DFT results

Ag7Ga [#47] was studied in PBEsol, where its formation energy per atom equals -0.02 eV/atom. C6HI2N3O6 [#5] was studied in r2SCAN+rVV10, where its formation energy per atom equals -0.03 eV/atom. C14H10Sb4 [#2] was studied in LDA (remark: doubtful: it includes the strain energy of another functional's geometry), where its formation energy per atom equals 0.21 eV/atom. Within r2SCAN, Sr2In [#189] is found to have a formation energy per atom of -0.40 eV/atom. Ga2AlSb3 [#22] was studied in r2SCAN-L (remark: doubtful: it includes the strain energy of another functional's geometry), where its formation energy per atom equals 0.07 eV/atom. MnRh [#221] was studied in HSE06 (remark: doubtful: it includes the strain energy of another functional's geometry), where its formation energy per atom equals -0.46 eV/atom. Within PBEsol, TiCoFe4 [#216] is found to have a formation energy per atom of -0.10 eV/atom. BaCuPSe4 [I-4] was studied in SevenNet-l3i5 (machine-learned potential), where its formation energy per atom equals -0.70 eV/atom.